Simulation summary

[DFT-r2SCAN] WTi3 (Fm-3m, No. 225), Ti 2p core electrons, reference: titanium, in space group 194: screening contribution to the core-level shift = 0.18 eV